Simulation summary

AlH3(N(CH3)3) adsorbed on Al/Ir-terminated IrAl(110) precovered with 3.9 Al per nm², 1.02 nm² cell | rev-vdW-DF2 (remark: the surface itself rearranges) | minimum adsorbate–surface Al–Ir distance 2.52 Å | shortest Al(adsorbate)–Al(surface) bond length 2.73 Å | minimum adsorbate–surface H–Al distance 1.67 Å | Al–N bond length in the adsorbate 2.11 Å | longest carbon-nitrogen bond length in the adsorbate 1.49 Å | longest aluminum-hydrogen bond length in the adsorbate 1.89 Å